First-principles data

Compound  Symmetry  Method  Result
hexagonal Y4GaTe3 (10-10)  P63/mmc  r2SCAN  r²SCAN adsorption energy E_ads of molecularly adsorbed NH3 -1.21 eV
cubic ScZrFe4 (331)  F-43m  r2SCAN  surface energy γ 2.39 J m-2
rhombohedral Ca2HgPb2SnAs2Se2  R-3m  r²SCAN+rVV10  cell volume per atom 28.1 Å3/atom
trigonal V2Cd2C  P-3m1  r2SCAN  formation energy per atom -0.31 eV atom⁻¹